Within optB88-vdW, NaCl-type InSe (+2.25% equibiaxial strain in (001)) is found to have a minimum optical phonon frequency ω_min at the Γ point (imaginary modes negative) of 63.85 cm^-1.